r2SCAN gives a free-standing 0.99 nm diameter [110] nanowire of Os2Al3 [I4/mmm] (25 atoms per repeat, as Al15Os10, 300 K, current along the wire) (remark: not checked against measurements; partly reconstructed from the ideal cut; magnetic here, unlike the bulk, perhaps spuriously; functionals differ widely on its moments; another spin state competes) a ballistic conductance Gb with EF shifted by -0.2 eV of 4.03 G₀, a ballistic conductance Gb with EF shifted by -0.1 eV of 3.54 G₀, a ballistic conductance Gb with EF shifted by +0.1 eV of 3.15 G₀ and a ballistic conductance Gb with EF shifted by +0.2 eV of 3.53 G₀.

PBEsol + non-self-consistent spin-orbit coupling on rescaled r2SCAN geometries predicts that a free-standing [21̄1̄0] nanowire (d = 1.25 nm) of rhenium (Re) [#194] (23 atoms per repeat, 300 K, current along the wire) (remark: not checked against measurements) has a ballistic conductance Gb with EF shifted by -0.2 eV of 15.8 G₀, a ballistic conductance Gb with EF shifted by -0.1 eV of 15.5 G₀, a ballistic conductance Gb with EF shifted by +0.1 eV of 16.9 G₀ and a ballistic conductance Gb with EF shifted by +0.2 eV of 16.6 G₀.